Cr8Al in I4/mmm | PET-OMat-S (machine-learned potential) | bulk modulus 177 GPa
Sc3Rh2Pt in P4/mmm | DFT-PBEsol | bulk modulus 152 GPa
orthorhombic Cu2SnTe3 in #44, pressurized to 2 GPa | PET-OMat-S (machine-learned potential) | bulk modulus 55 GPa
trigonal Hf2PdNi3Al2 in #156 | MACE-MPA-0 (machine-learned potential) | bulk modulus 158 GPa
tetragonal C in #96 | GFN1-xTB (tight binding) | bulk modulus 496 GPa [experiment: C (cubic, Fd-3m): bulk modulus = 442 GPa (298 K)]
triclinic ScSeTe in #2 | DFT-PBEsol | bulk modulus 47 GPa
triclinic In5SnBi2AsTe in #1 | MACE-MPA-0 (machine-learned potential) | bulk modulus 34 GPa
tetragonal Ti2Cu2WRu3 in #99, cell parameters taken from Ta2Ti2WRu3 | SevenNet-0 (machine-learned potential) | bulk modulus 127 GPa
GeSe2 in P-3m1 | rev-vdW-DF2 | bulk modulus 34 GPa
tetragonal SrMg2AlGe in #107 | PET-MAD-S 1.6 (machine-learned potential) | bulk modulus 43 GPa
rhombohedral LaAlSe3 in #167 | MACE-MPA-0+D3(BJ) (machine-learned potential) (remark: doubtful: the cell is unstable against strain in DFT) | bulk modulus 74 GPa
trigonal CaH2S2 in #164 | r²SCAN+rVV10 | bulk modulus 21 GPa
monoclinic Y4Pb5Ge in #12 | PET-MAD-S 1.6 (machine-learned potential) | bulk modulus 55 GPa
monoclinic Sr4SbPBr2 in #11 | PET-OMat-S (machine-learned potential) | bulk modulus 22 GPa
rhombohedral AgIn4 in #166 | MACE-MPA-0 (machine-learned potential) | bulk modulus 36 GPa
tetragonal WIr8 in #139 | DFT-r2SCAN | bulk modulus 370 GPa